- ZrSSe (C2/m): r²SCAN+rVV10 cell volume per atom 25.1 Å³/atom
- MgCdZnSe$_{3}$ (R3m): DFT (r2SCAN) lowest optical phonon frequency at Γ (imaginary shown as negative) 35.83 1/cm
- NaAcPH (P4/nmm): r²SCAN+SOC (remark: doubtful: it includes the strain energy of another functional's geometry) enthalpy of formation -0.95 eV/atom
- Eu$_{2}$FeH$_{6}$ (Fm-3m), biaxially strained by +0.5% in the (001) plane: MACE-MPA-0 (machine-learned potential) (remark: without LO-TO splitting) maximum zone-center phonon frequency (no LO-TO splitting) 1610 1/cm
- SbNO (Cc), -0.5% biaxial strain in the (001) plane: BEEF-vdW energy relative to the unstrained structure 0.141 meV atom⁻¹, avg. in-plane stress (+ = tension) -0.138 GPa
- MgY$_{2}$ScP (P4/mmm): DFT (r2SCAN) density of electronic states g(E) within roughly 0.2 eV on either side of the Fermi level 0.936 states/eV per atom
- Fr$_{2}$Tl$_{2}$I$_{3}$Br (Pm), [001] axis strained uniaxially by -1%: DFT (r2SCAN) calculated smallest direct gap 3.344 eV
- Ag$_{2}$GaAlS$_{4}$ (I-4): DFT (r2SCAN) (remark: without LO-TO splitting) maximum zone-center phonon frequency (no LO-TO splitting) 433 1/cm